formula; symmetry; method; shear modulus [GPa]; Young's modulus [GPa]
Al3Ga2Lu3O12 garnet; -; DFT-r2SCAN; 103; 261
Al7Sr4Ge16; P-43n; DFT-r2SCAN; 34; 87
CsDySiS4; P212121; r2SCAN+rVV10; 15; 39
CsFr2H3; P-3m1; DFT-r2SCAN; 7; 16
2H-ScCuO2; P6_3/mmc; r2SCAN+U; 47; 128
Si15C16P; I-43m; DFT-r2SCAN; 189; 445
Ga2Zn2ScDy; P3m1; DFT-PBEsol; 69; 165
SiPF7; P2_13; r2SCAN+rVV10; 6; 15
AlVO4; C2/m; DFT-r2SCAN; 87; 225
Zr2Mg7Y; P-6m2; DFT-r2SCAN; 22; 57
Mn3Al; Pm-3m; DFT-r2SCAN; 59; 140
Ga4As4H4ICl3; Pm; r2SCAN+rVV10; 15; 38
ordered VGa0.5Al2.5; P4/mmm; DFT-r2SCAN; 108; 255
Sn2Cu2Si3P6; I-42m; DFT-r2SCAN; 36; 79
WO2; P2_1/c; r2SCAN+U; 79; 201
SnBe2P2Se; I-4m2; DFT-r2SCAN; 54; 131
popovite (Cu5O10As2); -; r2SCAN+U; 45; 115
Ga2S; P6_3/mmc; r2SCAN+rVV10; 34; 84
Tm5S7; C2/m; r2SCAN+rVV10; 42; 103
InGe2P; Cm; r2SCAN+rVV10; 37; 92
MgAg2GeS4; I-42m; DFT-r2SCAN; 17; 47
Ga3In2O7; C2/m; DFT-r2SCAN; 66; 175
SnAuLi2; F-43m; DFT-r2SCAN; 29; 77
Ag4Sr3Ba3Te14; P-3; r2SCAN+rVV10; 13; 36
Ag2Ti2VO6(PO4); P21; r2SCAN+rVV10; 27; 73
ReOs2Bi3O11; Pnnn; DFT-r2SCAN; 81; 211
W6Nb8O7; P4/mmm; DFT-r2SCAN; 132; 339
NbTlI3Br2Cl; P1; r2SCAN+rVV10; 4; 10
tolovkite (IrSbS); P213; r2SCAN+D4; 99; 246
ordered Sn0.5Ge0.5O2; P2/c; DFT-r2SCAN; 112; 290
MgCu2GeO4; C2/m; DFT-r2SCAN; 65; 171
Sc2B2Se; P-6m2; DFT-r2SCAN; 120; 280